compound  symmetry  method  theoretical least direct gap [eV]
Bi2ZnO4  No. 12  hybrid DFT (HSE06)  3.41